Calculated properties

With MACE-MPA-0 (machine-learned potential), we obtain for ordered CdBeS1.5Se0.5 (space group No. 38) (at 7.5 GPa) a volume of 18.5 Å³/atom.
With LDA, we obtain for Bi3Mg4Cs (space group No. 123) a volume of 31.7 Å³/atom.
Calculations on Rh9NbTa2 (space group No. 164) with HSE06 yield a volume of 14.2 Å³/atom.
With r²SCAN, we obtain for ZnAgAu2 (space group No. 123) (at 12 GPa) a volume of 15.3 Å³/atom.
With r²SCAN, we obtain for BiLuRb2S4 (space group No. 10) (at 4 GPa) a volume of 25.6 Å³/atom.
With HSE06, we obtain for RuTa5 (space group No. 12) a volume of 17.1 Å³/atom.
Calculations on PtAg2 (space group I4/mmm) with r²SCAN yield a volume of 16.4 Å³/atom.
With r²SCAN, we obtain for ordered In0.2Al0.8Sb0.8As0.2 (space group No. 160) a volume of 29.2 Å³/atom.
With PET-MAD-S 1.6 (machine-learned potential), we obtain for InFrO2 (space group No. 122) a volume of 21.9 Å³/atom.
With PET-MAD-S 1.6 (machine-learned potential), we obtain for hafnium monosulfide (space group No. 194) a volume of 16.9 Å³/atom.
With MACE-MPA-0 (machine-learned potential), we obtain for SnCdSiO5 (space group No. 15) (at 8 GPa) a volume of 11.8 Å³/atom.
Calculations on ZnRh2Ta (space group No. 139) with revTPSS yield a volume of 14.3 Å³/atom.